{"formula": "amorphous Al2O3 with 7.2×10¹⁴ OH/cm²", "case": "reaction [C8H17S]* + MoO2Cl2 → Cl* + [C8H17S]MoO2Cl at a full inhibitor layer of 1-octanethiol (bound by OctSH + OH* → C8H17S* + H2O; 4.5 per nm²), 1.11 nm² periodic slab, gas held at 10 Pa", "xc": "transition-state theory on HSE06-D3(BJ)//r2SCAN+rVV10", "remark": "not checked against measurements; from a constrained structure, not a true saddle; one patch of a glass that a learned potential made; the slab has a lower form; the top may be a constrained point on the way into the layer; with estimated vibrations", "log10 of the net rate per site in s⁻¹, ignoring competing reactions (250 °C)": 0.8, "log10 of the net rate per site in s⁻¹, ignoring competing reactions (400 °C)": 0.5, "log10 of the net rate per site in s⁻¹, ignoring competing reactions (550 °C)": 0.4}
{"formula": "Si(001)-2×1 with adsorbed H on all spectator sites", "case": "band of the umbrella of SiH3 bonded to Ge (one mode per cell) at the reacting site after the step SiH4(g) → SiH3* + H* (at the two atoms of one dimer (bare Si and bare Ge)), simulation cell of 2.4 nm²", "xc": "rev-vdW-DF2", "remark": "the product may have lower forms", "harmonic wavenumber [cm-1]": 826}
{"formula": "H2 adsorbed on Ru(0001) precovered with 2.5 acac per nm²", "case": "1.59 nm² cell, acac: acetylacetonate", "xc": "optB88-vdW//rev-vdW-DF2", "remark": "the same calculation in rev-vdW-DF2 missed its lab check on clean surfaces; it may split as it lands; the clean surface's cell may differ in width", "change in adsorption energy from the clean surface (positive if weaker) [eV]": -0.02}
{"formula": "zinc-blende phase of GaN in which zinc substitution for 6.25% of the cations is compensated by vacancies on 2.08% of the nitrogen sublattice", "case": "zero pressure, one Ga45Zn3N47 SQS", "xc": "r²SCAN", "remark": "not checked against measurements", "lattice constant a [Å]": 4.514}
{"formula": "γ-titanium aluminide", "sg": "P4/mmm, #123", "case": "(110)-oriented single crystal, current in the (110) plane at 90° to [1-10], completely diffuse boundary scattering at the surfaces", "xc": "r2SCAN + a Boltzmann size-effect model", "remark": "not checked against measurements; its bulk resistivity comes from a calculation that missed its lab check", "thin-film resistivity at 295 K (5 nm thick) [μΩ cm]": 34.2, "thin-film resistivity at 295 K (10 nm thick) [μΩ cm]": 29.1, "thin-film resistivity at 295 K (20 nm thick) [μΩ cm]": 26.5}
{"formula": "Mo(110), with half a layer of O in threefold hollows (2×1)", "case": "F atom (bonded to Si; F-Si 1.57 Å; one of 2 alike) of intact adsorbed SiF4, coverage 0.89 per nm²", "xc": "r2SCAN on r2SCAN+rVV10 geometries", "remark": "partly dissociated, with a bond stretched by over 18%; at best metastable, as a reacted form is lower", "Bader charge of F (ground state) [e]": -0.82, "Bader charge of F (with the core hole, counting its charge) [e]": -0.01, "adsorbate's gain of Bader electrons with the core hole (which overstates the charge transfer)": 0.22, "range of the initial-state F 1s shifts over the like atoms (highest less lowest) [eV]": 0.08}
{"formula": "Si(GeH3)(SiH3)2-H + HF2⁻ (aqueous Si-H cleavage, SiGe cluster model)", "case": "direct mechanism with no adduct intermediate, 3 additional explicit waters, etchant concentration 1 mol/L", "xc": "r2SCAN-D4/SMD//B3LYP-D4", "remark": "this method missed its lab check", "Gibbs energy barrier at 25 °C (largest rise from the reactants or any minimum reached first) [kJ/mol]": 85.6, "log10 of the Eyring rate per bond in s⁻¹ (25 °C, 1 mol/L of etchant)": -2.2}
{"formula": "amorphous SiO2 with 4.1×10¹⁴ OH/cm²", "case": "reaction [CH3O3S]* + HfCp(NMe2)3 → NMe2* + [CH3O3S]Hf(C5H5)(NMe2)2 (HfCp(NMe2)3 = (cyclopentadienyl)tris(dimethylamido)hafnium) at a full inhibitor layer of methanesulfonic acid (bound by MeSO3H + OH* → CH3SO3* + H2O; 3.4 per nm²), 1.45 nm² periodic slab, gas held at 10 Pa", "xc": "transition-state theory on optB88-vdW//r2SCAN+rVV10", "remark": "not checked against measurements; an unconfirmed saddle; one patch of a glass that a learned potential made; the slab has a lower form; with estimated vibrations", "Arrhenius activation energy of the reaction from the adsorbed state (250 °C) [eV]": 1.41, "log10 of the rate constant of the reaction from the adsorbed state in s⁻¹ (250 °C)": -3.3, "log10 of the reverse rate constant in s⁻¹ (250 °C)": -6.3, "log10 of the reaction probability per collision (250 °C)": -14.0}
{"formula": "a-In–Ga–Zn–O with cation ratio In:Ga:Zn = 1:1:2", "case": "In atom (with a share of the trapped electrons; neighbours O at 2.09, 2.12 and 2.28 Å; nearest metal Zn at 2.53 Å; 2.9 Å from the defect) at interstitial H (charge -1; as a hydroxyl; nearest metals Zn at 2.6 Å, Zn at 2.6 Å, Ga at 2.6 Å, Ga at 2.6 Å and In at 2.9 Å)", "xc": "r²SCAN", "remark": "a learned potential made the glass; metals trap two of the electrons, and in HSE06 such forms are almost never as stable as charge +1; includes a lasting rearrangement of the glass", "gain of s electrons in the atom's sphere (relative to the same atom without the defect)": 0.20}
{"formula": "tetragonal Ni11Hf9", "sg": "I4/m, #87", "case": "cell and coordinates from the r²SCAN meta-GGA", "xc": "HSE", "mean Fermi velocity [×10⁵ m/s]": 3.59}
{"formula": "OH-terminated m-HfO2(-111) (terminal OH: 2.3 nm⁻², bridging OH: 2.3 nm⁻²)", "case": "O atom (in ClHHfO; bonded to H and Hf, and to Hf of the surface) of the adsorbed product of the step (O)2HfCl2* + H2O → (O)2HfCl(OH)* + HCl (earlier: HfCl4 binds at O-H and loses Cl as HCl, then the grafted group loses Cl as HCl to another O-H), 0.76 nm⁻² coverage", "xc": "r2SCAN ΔSCF on r2SCAN+rVV10 geometries", "remark": "its lab check passed, but had no case like this; the product may have lower forms", "core-level O 1s binding energy (from the vacuum level of the adsorbate-free surface, calibrated to one measured line) [eV]": 537.41, "core-level O 1s binding-energy shift (relative to the substrate's own line) [eV]": 2.21, "initial-state part of the O 1s shift (relative to the substrate's own line) [eV]": 1.18, "final-state (screening) part of the O 1s shift (relative to the substrate's own line) [eV]": 1.03}
{"formula": "the gas-phase dissociation NiFCl⁻ → NiF⁻ + Cl", "xc": "ωB97M-V//ωB97X-D3(BJ)", "remark": "not checked against measurements; a ground state's spin is unsure; an electronic state is unsure", "dissociation energy at 0 K [eV]": 5.29}
{"formula": "BN", "sg": "F-43m", "case": "C on N's site, charge -1, no free-carrier scattering, 1e20 defects/cm³", "xc": "HSE06 (partly with r2SCAN force constants) + T-matrix and Boltzmann transport", "remark": "the same calculation in r2SCAN missed its lab check on dopants that give free carriers", "lattice thermal conductivity at 300 K (with only the defect's mass change) [W/(m K)]": 898}
{"formula": "reaction SiCH3* → CH3* + Si* on Si-terminated tetragonal WSi2(112)", "xc": "harmonic transition-state theory on RPBE//rev-vdW-DF2", "log10 of the forward rate constant in s⁻¹ (200 °C)": 1.3, "log10 of the forward rate constant in s⁻¹ (300 °C)": 3.4, "log10 of the forward rate constant in s⁻¹ (400 °C)": 4.8, "log10 of the backward rate constant in s⁻¹ (300 °C, per site at unit coverages)": -0.9}
{"formula": "GaAs:Ge (F-43m, N_Ge = 3.4×10²⁰ cm⁻³, 1.56% of Ga sites)", "case": "neutral dopants in a periodic supercell, undoped r2SCAN lattice parameters, without SOC", "xc": "TASK on r2SCAN geometries", "remark": "the same calculation in HSE06 missed its lab check", "rise of the absorption edge (undoped host with as many electrons in rigid bands) [eV]": 0.592, "optical effective mass (undoped host with as many electrons in rigid bands) [m_e]": 0.189, "unscreened plasma energy (undoped host with as many electrons in rigid bands) [eV]": 1.58}
{"formula": "β-Ga2O3", "sg": "C2/m", "case": "vacancy of O next to a vacancy of O, on the O site with 3 Ga neighbours at a mean 1.91 Å and the O site with 3 Ga neighbours at a mean 1.87 Å, net spin 0 μB at charge +2 and 1 μB at charge +1", "xc": "r²SCAN", "remark": "one charge is never the lowest (negative U); the host also self-traps holes; such energies were too low in their lab check", "vertical emission energy if radiative (hole capture at charge +1) [eV]": 1.26}
{"formula": "pristine RuAl(110)", "case": "C atom (bonded to 3 H and Pt) of intact adsorbed Pt(MeCp)Me3, 1.00 nm⁻² coverage", "xc": "r2SCAN on r2SCAN+rVV10 geometries", "remark": "partly dissociated, with a bond stretched by over 18%; at best metastable, as a reacted form is lower", "Bader charge of C (ground state) [e]": -0.10, "Bader charge of C (with the core hole, counting its charge) [e]": -1.06, "adsorbate's gain of Bader electrons with the core hole (which overstates the charge transfer)": 0.83}
{"formula": "bare tungsten(110)", "case": "MoCl5 adsorbed on a full inhibitor layer of p-toluidine (bound by toluidine → C7H8N* + ½ H2; 2.0 per nm²), less one molecule per cell,, supercell area of 1.48 nm²", "xc": "transition-state theory on optB88-vdW//r2SCAN+rVV10", "remark": "not checked against measurements; with estimated vibrations", "Arrhenius activation energy of molecular desorption (400 °C) [eV]": 6.95, "log10 of the rate constant of molecular desorption in s⁻¹ (250 °C)": -48.3, "log10 of the rate constant of molecular desorption in s⁻¹ (400 °C)": -33.4, "log10 of the rate constant of molecular desorption in s⁻¹ (550 °C)": -23.9}
{"formula": "cubic AlIn3As4", "sg": "P-43m, #215", "case": "molybdenum substituting for indium (MoIn), atomically ordered alloy", "xc": "HSE", "remark": "spin-orbit coupling matters here, and is left out; less sure for a partly filled d or f shell", "transition level above valence band (+1/0) [eV]": 0.83, "transition level below conduction band (+1/0) [eV]": 0.21}
{"formula": "the first transition state in the aqueous cleavage of the Si-O bond of Si(OH)3-OSi(OH)3 (a cluster model of SiO2) by F⁻", "case": "1 further explicit water, etchant at 1 mol/L, associative path; at this point: Si-F forms", "xc": "B3LYP-D4/C-PCM", "Si-O distance (bond to the leaving group) [Å]": 1.652, "magnitude of the imaginary frequency [cm-1]": 157, "Si-F distance (forming bond) [Å]": 2.086, "angle between the forming bond and the bond to the leaving group [degrees]": 85}
{"formula": "tetragonal (P42/nmc) ZrO2 with uncompensated vacancies on 3.12% of the O sites", "case": "clamped to the polar phase's (001) plane at -2% biaxial strain, in its own lowest orientation, Zr32O62 cell", "xc": "r2SCAN+rVV10", "remark": "not checked against measurements", "mean optical permittivity": 5.60}
{"formula": "SiH4 adsorbed on Co(0001)", "xc": "rev-vdW-DF2", "remark": "this method missed its lab check on binding energies; some starts fell apart, so it may be short-lived", "harmonic free energy of adsorption at 10 Pa (200 °C) [eV]": -0.92, "harmonic free energy of adsorption at 10 Pa (300 °C) [eV]": -0.71, "harmonic free energy of adsorption at 10 Pa (400 °C) [eV]": -0.50}
{"formula": "gaseous SnBr3I⁻", "case": "doublet, anion of: tribromoiodotin", "xc": "ωB97X-D3(BJ)", "largest Br-Sn-I angle [degrees]": 139}
{"formula": "oxidation of the Ga–As bond in Ga(OH)2(H2O)-AsH2 (a cluster model of GaAs) by aqueous H2O2 in the presence of H3O⁺", "case": "3 more explicit waters, c(etchant) = 1 mol/L, etchant preassembled, oxidation in multiple steps", "xc": "PBE0-D3(BJ)/SMD//B3LYP-D4", "remark": "this method missed its lab check; in ωB97M-V/SMD it lies below a neighboring minimum, so is no barrier from that side; includes the metal's uptake of water; the metal may hold too few waters", "Gibbs energy of the second transition state relative to the separated reactants (2 H transfers, 25 °C) [kJ/mol]": -292.8}